tetragonal La2Cu4Zn3Al (No. 115)
functional: r²SCAN
La 5d contribution to N(EF) in states per eV per La atom: 1.39
La 4f contribution to N(EF) in states per eV per La atom: 0.091
Cu 3d contribution to N(EF) in states per eV per Cu atom: 0.10
Zn 3d contribution to N(EF) in states per eV per Zn atom: 0.011
Al 3p contribution to N(EF) in states per eV per Al atom: 0.60

orthorhombic K2ZnGeO4 (No. 29)
functional: r2SCAN shifted to the HSE06 gap
n(0): 1.68
high-frequency dielectric constant ε∞: 2.83
RI at 589 nm: 1.70
long-wavelength Δn: 0.005
refractive-index anisotropy at 589 nm: 0.005
Abbe number: 43